r2SCAN+rVV10 predicts that LaNCl3 in P-1 has a volume of 29 Å³ per atom. r²SCAN gives AcHfIrO6 in P312 an electrons per atom (filled shells, Ir 5d) of 6.3, a band centre from the valence band top (filled shells, Ir 5d) of -4.43 eV, an electrons per atom (filled shells, O 2p) of 4.8 and a band centre from the valence band top (filled shells, O 2p) of -3.52 eV. r²SCAN predicts that TiNb3Mo4 in Pmmm has a reflectance (450 nm) of 56 %, a reflectance (550 nm) of 55 %, a reflectance (633 nm) of 58 % and a reflectance (650 nm) of 58 %. r2SCAN+rVV10 gives BiRuO5 in P1 a log moment slope with log volume of 0.28 and a hydrostatic bulk modulus of 18.4 GPa. r²SCAN predicts that BaSrCa2Au in P4/mmm has an energy of formation of -0.4 eV per atom. r2SCAN+rVV10 predicts that Ag2TeSe2 in C2/m has a volume of 24 Å³ per atom. r²SCAN predicts that Sc2Co3Ge in P63/mmc has an elastic constant (C11) of 259 GPa, an elastic constant (C12) of 89.6 GPa, an elastic constant (C13) of 68.0 GPa, an elastic constant (C33) of 221 GPa and an elastic constant (C44) of 54.6 GPa. r²SCAN predicts that Y4RhSb in C2/c has an energy of formation of -0.7 eV per atom. r2SCAN+U predicts that SrLa3NiCoO8 in Pm has a nearest neighbours (Co–O) of 1.86 Å, a nearest neighbours (Ni–O) of 1.96 Å, a nearest neighbours (La–O) of 2.32 Å and a nearest neighbours (Sr–O) of 2.48 Å. r²SCAN predicts that V2CSe in P63/mmc has a volume of 12 Å³ per atom. r2SCAN+rVV10 gives Bi2Sn3S8 in C2/m a distance to the next valence band of 1.05 eV. r²SCAN predicts that KPtPaS3 in Cmcm has a mean electron mass of 10.00 electron masses. r²SCAN predicts that La2Pt9Al16 in Immm has a field gradient Vzz (La) of -9.16 ×10²¹ V/m², a field gradient's asymmetry (La) of 0.05, a quadrupole coupling size (La) of 45.6 MHz and a highest NQR line (La) of 9.77 MHz. r²SCAN gives TbIrSi in Pnma an absorption of a small sphere in water (400 to 700 nm) of 12 μm²/μm³ and an absorption of a small sphere in water (700 to 1350 nm) of 5.5 μm²/μm³. r2SCAN+rVV10 predicts that GaSnO2Cl in P21/m has a mean Bader basin volume (Ga) of 8.7 Å³, a mean Bader basin volume (Sn) of 27.4 Å³, a mean Bader basin volume (O) of 13.6 Å³ and a mean Bader basin volume (Cl) of 35.5 Å³. r2SCAN+rVV10 predicts that Ho5Sb3 in P63/mcm has a plasma frequency of 2.70 eV, a rms Fermi velocity of 3.32 ×10⁵ m/s, a resistivity times mean free path of 24.6 ×10⁻¹⁶ Ω m², a lowest plasma frequency of 2.26 eV, a highest plasma frequency of 3.42 eV and a resistivity times mean free path along best axis of 16.6 ×10⁻¹⁶ Ω m².